First-principles data

trigonal Ag2Pt7 (P-31m, #162) | EAM (force field) (remark: without LO-TO splitting) | highest zone-center phonon frequency: 191 cm-1
Ba2CaSeO6 (Fm-3m), (110) surface, 8.7 Å film | HSE06 | calculated band gap: 3.21 eV